compound	case	method	result
gaseous Sn(NEtMe)3⁻	singlet, anion of: tris(ethylmethylamido)tin	ωB97X-D3(BJ)	Sn-N distance (center to ligand) 2.127 Å; smallest N-Sn-N angle 91 degrees; largest N-Sn-N angle 102 degrees
gas-phase ligand exchange Sn(N(CH3)2)4 + AlH3 → SnH(N(CH3)2)3 + AlH2(N(CH3)2)	-	ωB97X-D3(BJ)	Sn-N distance (reacting bond in the first reactant) 2.01 Å; Sn-N Mayer bond order (reacting bond in the first reactant) 0.87; Hirshfeld charge on the Sn in the first reactant 0.66 e; Al-H distance (reacting bond in the second reactant) 1.59 Å; Al-H Mayer bond order (reacting bond in the second reactant) 0.95; Hirshfeld charge on the Al in the second reactant 0.49 e